Calculated properties

SrYAgSTe2 in Cmcm
functional: DFT-PBEsol
remark: without LO-TO splitting
top optical phonon: 243 cm⁻¹

V5Ru2Fe in I4/mmm
functional: SevenNet-0 (machine-learned potential)
remark: without LO-TO splitting
top optical phonon: 286 cm⁻¹

BiFSe2Sr in P4/nmm
functional: PET-MAD-S 1.6+D3(BJ) (machine-learned potential)
remark: without LO-TO splitting
top optical phonon: 322 cm⁻¹

CaPt3Si in I4mm
functional: DFT-PBEsol
remark: without LO-TO splitting
top optical phonon: 477 cm⁻¹

Cu2MgSc in Fm-3m
functional: PET-OMat-S (machine-learned potential)
remark: without LO-TO splitting
top optical phonon: 268 cm⁻¹

P3W2 in C2/m
functional: DFT-PBEsol
remark: without LO-TO splitting
top optical phonon: 486 cm⁻¹

Fe3SiV2 in P6_3/mmc
functional: MACE-MPA-0 (machine-learned potential)
remark: without LO-TO splitting
top optical phonon: 444 cm⁻¹

Co2GaIr in F-43m
functional: DFT-PBEsol
remark: without LO-TO splitting
top optical phonon: 234 cm⁻¹

TiPd2In in P63/mmc
functional: DFT-PBEsol
remark: without LO-TO splitting
top optical phonon: 225 cm⁻¹

Au2MoNi in P4mm
functional: PET-OMat-S (machine-learned potential)
remark: without LO-TO splitting
top optical phonon: 237 cm⁻¹

Y6AsSe5 in C2/m
functional: DFT-PBEsol
remark: without LO-TO splitting
top optical phonon: 227 cm⁻¹

AgCl3Co in Cmc2_1
functional: PET-OMat-S+D3(BJ) (machine-learned potential)
remark: not the ground state; without LO-TO splitting
top optical phonon: 323 cm⁻¹

AuInPd3 in Cmcm
functional: DFT-PBEsol
remark: without LO-TO splitting
top optical phonon: 200 cm⁻¹

Ca2RuZn6 in P-3m1
functional: DFT-PBEsol
remark: without LO-TO splitting
top optical phonon: 227 cm⁻¹

GaIr2Ti in I4/mmm
functional: PET-MAD-S 1.6 (machine-learned potential)
remark: without LO-TO splitting
top optical phonon: 265 cm⁻¹

Au4RhSc5 in P4/mmm
functional: DFT-PBEsol
remark: without LO-TO splitting
top optical phonon: 272 cm⁻¹

Nb2Ni6Ta5 in R-3m
functional: DFT-PBEsol
remark: without LO-TO splitting
top optical phonon: 338 cm⁻¹

Zr4IrPt in P4/mcc
functional: PET-MAD-S 1.6 (machine-learned potential)
remark: without LO-TO splitting
top optical phonon: 219 cm⁻¹

AgIrLa2 in R-3m
functional: DFT-PBEsol
remark: without LO-TO splitting
top optical phonon: 138 cm⁻¹

Al2SiTe in I-42d
functional: PET-OMAD-S (machine-learned potential)
remark: without LO-TO splitting
top optical phonon: 469 cm⁻¹

GeYZr in I4/mmm
functional: MACE-MPA-0 (machine-learned potential)
remark: without LO-TO splitting
top optical phonon: 178 cm⁻¹

AgCr2S4 in C2/m
functional: PET-OMat-S (machine-learned potential)
remark: without LO-TO splitting
top optical phonon: 319 cm⁻¹

Br4CrLi in P2/m
functional: rVV10
remark: without LO-TO splitting
top optical phonon: 301 cm⁻¹

CN4Sc5 in I4/m
functional: PET-OMAD-S (machine-learned potential)
remark: without LO-TO splitting
top optical phonon: 580 cm⁻¹

CuRh5Y6 in Cmmm
functional: DFT-PBEsol
remark: without LO-TO splitting
top optical phonon: 208 cm⁻¹

GeMn5 in Cmmm
functional: DFT-PBEsol
remark: doubtful; without LO-TO splitting
top optical phonon: 311 cm⁻¹

NiAg2Cu4 in R3m
functional: DFT-PBEsol
remark: without LO-TO splitting
top optical phonon: 270 cm⁻¹

CoFe5Ni4 in P4/mmm
functional: MEAM (force field)
remark: without LO-TO splitting
top optical phonon: 269 cm⁻¹

Ti4Mo3 in R-3m
functional: EAM (force field)
remark: without LO-TO splitting
top optical phonon: 284 cm⁻¹

ordered Hf0.5Ti0.5SSe in C2/m
functional: rVV10
remark: without LO-TO splitting
top optical phonon: 310 cm⁻¹

Mg2SeTe in P4/mmm
functional: SevenNet-0 (machine-learned potential)
remark: without LO-TO splitting
top optical phonon: 212 cm⁻¹

AuO6Sc3 in P-1
functional: MACE-MPA-0 (machine-learned potential)
remark: without LO-TO splitting
top optical phonon: 625 cm⁻¹